Computed values

The Vac<sub>Cs</sub><sup>0</sup> defect in Cs2 H6 Mn1 Na1 [P-3m1] (30-atom supercell) was studied in GAM, where its net spin magnetization integrated over the cell equals 11 Bohr magnetons and its maximum site-projected spin moment equals 3.644 Bohr magnetons. The C<sub>O</sub> defect in dinickel orthosilicate spinel (with 12.5% carbon) was studied in LDA (remark: doubtful: the moment doesn't fit the electron count, so bands are partly filled on this k-mesh), where its net spin magnetization integrated over the cell equals 4.995 Bohr magnetons and its maximum site-projected spin moment equals 1.534 Bohr magnetons. The As<sub>Hg</sub> defect in stannite Cu<sub>2</sub>HgGeS<sub>4</sub> (1-in-4 replacement) was studied in HSE06 (remark: doubtful), where its net spin magnetization integrated over the cell equals 0.259 Bohr magnetons and its maximum site-projected spin moment equals 0.076 Bohr magnetons. Within r2SCAN+D3(BJ)-ATM, the Ga<sub>Sb</sub><sup>0</sup> defect in Al1 Ga2 P1 Sb2 [I-4m2] (30-atom supercell) is found to have a net spin magnetization integrated over the cell of 0.075 Bohr magnetons and a maximum site-projected spin moment of 0.011 Bohr magnetons. Ge substituting for Sb in SbSeCl [R-3m] (1 in 8) was studied in LDA (remark: doubtful), where its net spin magnetization integrated over the cell equals 0.007 Bohr magnetons and its maximum site-projected spin moment equals 0.002 Bohr magnetons. The Co<sub>Fe</sub> defect in Cs2 F6 Fe1 Rb1 [Fm-3m] (1-in-4 replacement) was studied in r2SCAN (remark: doubtful: the run may have ended in a false, metastable or unconverged electronic or spin state), where its net spin magnetization integrated over the cell equals 15 Bohr magnetons. Within AM05, the Te<sub>Cr</sub><sup>0</sup> defect in Cr2 Sn1 Te4 [I4<sub>1</sub>/amd] (28-atom supercell) is found to have a net spin magnetization integrated over the cell of 22 Bohr magnetons and a maximum site-projected spin moment of 3.343 Bohr magnetons. Within PBEsol+SOC, the Fe<sub>Si</sub> defect in beta-cristobalite silicon(IV) oxide [I-42d] (1-in-8 replacement) is found to have a net spin magnetization integrated over the cell of 3.997 Bohr magnetons, a maximum site-projected spin moment of 3.047 Bohr magnetons and a magnitude of the largest atomic orbital magnetic moment of 0.024 Bohr magnetons. The As<sub>S</sub> defect in S1 Se2 Te1 Zn4 [R3m] (1-in-4 replacement) was studied in r2SCAN (remark: doubtful), where its net spin magnetization integrated over the cell equals 0.481 Bohr magnetons and its maximum site-projected spin moment equals 0.051 Bohr magnetons. Within r2SCAN+D3(BJ), F substituting for O (site 3 of 3) in CuTiO3 [P-1] (1 in 18) (remark: doubtful) is found to have a net spin magnetization integrated over the cell of 0.360 Bohr magnetons and a maximum site-projected spin moment of 0.622 Bohr magnetons. Within LDA+U, the Ta<sub>Te</sub> defect in Na2 O6 Si1 Te1 [R3] (1-in-4 replacement) is found to have a net spin magnetization integrated over the cell of 0.999 Bohr magnetons and a maximum site-projected spin moment of 0.115 Bohr magnetons. The Cd<sub>In</sub> defect in Ag2 Cl6 In1 Na1 [R3] (with 14.3% cadmium) was studied in r2SCAN, where its net spin magnetization integrated over the cell equals 1 Bohr magnetons and its maximum site-projected spin moment equals 0.103 Bohr magnetons.